DFT results

| Crystal | Space group | Theory | Transverse speed of sound in a polycrystal [km/s] | Elastic Debye temperature [K] |
|---|---|---|---|---|
| Ti5V3N2 | I4/mmm | r²SCAN | 4.457 | 620.9 |